DFT results

Q: What does transition-state theory on r2SCAN+rVV10 give for an isolated Zr adatom on Pt(111) (remark: this method missed its lab check on barriers; the program warned about an electronic state)?
A: The hopping rate per path in the easiest direction at 25 °C is 1.9e+09 s⁻¹, the hopping rate per path in the easiest direction at 100 °C is 8.2e+09 s⁻¹, the hopping rate per path in the easiest direction at 250 °C is 4.4e+10 s⁻¹ and the hopping rate per path in the easiest direction at 400 °C is 1.1e+11 s⁻¹.

Q: What does transition-state theory on RPBE with r2SCAN+rVV10's prefactor give for an isolated S adatom on Au(111) (remark: the same calculation in r2SCAN+rVV10 missed its lab check on barriers)?
A: The hopping rate per path in the easiest direction at 25 °C is 140000 s⁻¹, the hopping rate per path in the easiest direction at 100 °C is 4.8e+06 s⁻¹, the hopping rate per path in the easiest direction at 250 °C is 2.6e+08 s⁻¹ and the hopping rate per path in the easiest direction at 400 °C is 2.5e+09 s⁻¹.

Task: estimate the transition-state theory on RPBE with r2SCAN+rVV10's prefactor result for an isolated Sn adatom on Nb(110) (remark: the same calculation in r2SCAN+rVV10 missed its lab check on barriers).
Answer: hopping rate per path in the easiest direction at 25 °C 1.8e+08 s⁻¹, hopping rate per path in the easiest direction at 100 °C 1.1e+09 s⁻¹, hopping rate per path in the easiest direction at 250 °C 8.7e+09 s⁻¹ and hopping rate per path in the easiest direction at 400 °C 2.7e+10 s⁻¹

Task: estimate the transition-state theory on PBEsol with r2SCAN+rVV10's prefactor result for an isolated Co atom adsorbed on Cu(111) covered by two pseudomorphic Zn overlayers (remark: not checked against measurements; the added element's arrangement is assumed; only a scale, as the barrier is under 3 kT).
Answer: hopping rate per path in the easiest direction at 400 °C 1.2e+11 s⁻¹

Q: What does transition-state theory on PBEsol with r2SCAN+rVV10's prefactor give for a single Sb adatom on Re(0001) (remark: the same calculation in r2SCAN+rVV10 missed its lab check on barriers)?
A: The hopping rate per path in the easiest direction at 25 °C is 1.3e+10 s⁻¹ and the hopping rate per path in the easiest direction at 100 °C is 3.3e+10 s⁻¹.

Task: estimate the transition-state theory on PBEsol with r2SCAN+rVV10's prefactor result for Ru/Ag(111) (single adatom, 3% biaxial tensile strain) (remark: not checked against measurements; only a scale, as the barrier is under 3 kT).
Answer: hopping rate per path in the easiest direction at 25 °C 4.9e+11 s⁻¹, hopping rate per path in the easiest direction at 100 °C 6.3e+11 s⁻¹, hopping rate per path in the easiest direction at 250 °C 8.4e+11 s⁻¹ and hopping rate per path in the easiest direction at 400 °C 9.8e+11 s⁻¹

Q: What does transition-state theory on RPBE with r2SCAN+rVV10's prefactor give for an isolated Y adatom on W(110) (remark: the same calculation in r2SCAN+rVV10 missed its lab check on barriers)?
A: The hopping rate per path in the easiest direction at 25 °C is 2.5e+07 s⁻¹, the hopping rate per path in the easiest direction at 100 °C is 2.4e+08 s⁻¹, the hopping rate per path in the easiest direction at 250 °C is 3e+09 s⁻¹ and the hopping rate per path in the easiest direction at 400 °C is 1.3e+10 s⁻¹.

Task: estimate the transition-state theory on r2SCAN+rVV10 with PBEsol's prefactor result for a single Ta atom adsorbed on Rh(111) at a biaxial strain of −3% (remark: not checked against measurements; the slab's magnetism may be an artefact).
Answer: hopping rate per path in the easiest direction at 25 °C 6.6e+06 s⁻¹, hopping rate per path in the easiest direction at 100 °C 8.6e+07 s⁻¹, hopping rate per path in the easiest direction at 250 °C 1.6e+09 s⁻¹ and hopping rate per path in the easiest direction at 400 °C 8.2e+09 s⁻¹

Task: estimate the transition-state theory on r2SCAN+rVV10 result for Ir/Al(111) (single adatom, 1.5% biaxial tensile strain) (remark: not checked against measurements; the adatom is metastable, as it's lower once it enters or rearranges the surface; it's partly embedded in the top layer; the prefactor is assumed, and may be tenfold off).
Answer: hopping rate per path in the easiest direction at 25 °C 5.5e+07 s⁻¹, hopping rate per path in the easiest direction at 100 °C 7.1e+08 s⁻¹, hopping rate per path in the easiest direction at 250 °C 1.4e+10 s⁻¹ and hopping rate per path in the easiest direction at 400 °C 8.1e+10 s⁻¹

Task: estimate the transition-state theory on PBEsol with r2SCAN+rVV10's prefactor result for a single Mn adatom on Ru(0001) under 1.5% of biaxial tension (remark: not checked against measurements).
Answer: hopping rate per path in the easiest direction at 25 °C 2.8e+08 s⁻¹, hopping rate per path in the easiest direction at 100 °C 1.7e+09 s⁻¹, hopping rate per path in the easiest direction at 250 °C 1.4e+10 s⁻¹ and hopping rate per path in the easiest direction at 400 °C 4.3e+10 s⁻¹

Q: What does transition-state theory on PBEsol with r2SCAN+rVV10's prefactor give for an isolated P adatom on Ir(111) (remark: the same calculation in r2SCAN+rVV10 missed its lab check on barriers)?
A: The hopping rate per path in the easiest direction at 25 °C is 8300 s⁻¹, the hopping rate per path in the easiest direction at 100 °C is 490000 s⁻¹, the hopping rate per path in the easiest direction at 250 °C is 5.2e+07 s⁻¹ and the hopping rate per path in the easiest direction at 400 °C is 7e+08 s⁻¹.

Task: estimate the transition-state theory on RPBE with r2SCAN+rVV10's prefactor result for a single Cr adatom on clean TiC(100) (remark: the same calculation in r2SCAN+rVV10 missed its lab check on barriers; only a scale, as the barrier is under 3 kT).
Answer: hopping rate per path in the easiest direction at 400 °C 4.4e+10 s⁻¹